Simulation summary

trigonal lithium metaniobate, +1.5% biaxial strain in the (0001) plane, other dimensions held by DFT-PBE -> nearest-neighbor distance averaged over all atoms 1.938 Å, d<sub>min</sub>(Nb–first shell) 1.887 Å, d<sub>max</sub> from Nb to its first coordination shell 1.887 Å
PbSnO<sub>2</sub>, nanosheet by DFT-PBE (remark: doubtful) -> ionization energy 5.54 eV
MgAl in R-3m, -1% uniaxial strain along [1-100] by DFT-PBEsol -> cell volume per atom 19.1 A^3/atom
TiRuIr<sub>2</sub>O<sub>8</sub> in Pmmm, no. 47, -1% biaxial strain in the (001) plane by DFT-PBE -> lattice constant a 3.087 Å, length of lattice vector b 6.383 Å, c-axis length 6.483 Å, calculated density 8.598 g/cm³, nearest-neighbor distance averaged over all atoms 1.966 Å, d<sub>min</sub>(Ru–first shell) 1.936 Å
Os3Ga in P63/mmc by DFT-PBE -> calculated density 18.40 g/cm³, nearest-neighbor distance averaged over all atoms 2.680 Å, lattice constant a 5.543 Å, c-axis length 4.344 Å, average distance from the Os site to its 12 nearest neighbors 2.738 Å
MnFePt in P3m1 by SevenNet-0 (machine-learned potential) (remark: not the ground state) -> E<sub>form</sub> -0.02 eV per atom
chalcopyrite silver selenogallate, +1.6% uniaxial strain along [100] by DFT-PBEsol -> c-axis length 11.07 Å, calculated density 5.682 g/cm³, nearest-neighbor distance averaged over all atoms 2.479 Å, d<sub>min</sub>(Ga–first shell) 2.437 Å, d<sub>max</sub> from Ga to its first coordination shell 2.439 Å, mean transverse strain ε<sub>trans</sub> -0.678 % [observed: unstrained AgGaSe2 (chalcopyrite, I-42d): a = 5.985, c = 10.9 Å (298 K), density = 5.84 g/cm³ (X-ray)]
GdLaO<sub>3</sub> in P3m1, no. 156 by MACE-MPA-0 (machine-learned potential) -> cell volume per atom 15.5 A^3/atom
barium dioxide in Pnma, no. 62 by DFT-PBEsol -> energy relative to the I4/mmm phase 14.86 meV per atom
V<sub>6</sub>GeAl in Pm-3, no. 200 by DFT-PBEsol -> cell volume per atom 13.3 A^3/atom
MgSc<sub>2</sub>C<sub>2</sub> in P-6m2, no. 187, +1% biaxial strain in the (0001) plane by DFT-PBE -> lattice constant a 3.682 Å, c-axis length 6.821 Å, calculated density 2.866 g/cm³, nearest-neighbor distance averaged over all atoms 2.209 Å, d<sub>min</sub>(Sc–first shell) 2.163 Å, d<sub>max</sub> from Sc to its first coordination shell 2.495 Å
aluminium nitride by DFT (LDA) -> relative permittivity ε<sub>r</sub> (electronic contribution, averaged over directions) 4.530 [observed: electronic permittivity = 4.6]